low-density a-InGaZnO4 (ρ = 5.53 g/cm³), Ga atom (bonded to 4 O; 2.74 Å from the defect) at interstitial H (charge -1; as a hydroxyl; nearest metals Ga at 2.6 Å, Ga at 2.7 Å, Zn at 2.8 Å, In at 2.9 Å and In at 3.0 Å) / DFT (r2SCAN) (remark: not checked against measurements; a learned potential made the glass; metals trap two of the electrons, and in HSE06 such forms are almost never as stable as charge +1; includes a lasting rearrangement of the glass; without the cell's charged background, about 0.2 eV higher per unit of positive charge; with the core hole its sign may differ) / initial-state Ga 1s core-level shift (CLS) from the mean Ga binding energy in the defect-free film -0.20 eV / initial-state ΔBE(Ga 1s) vs. the same atom without the defect 0.04 eV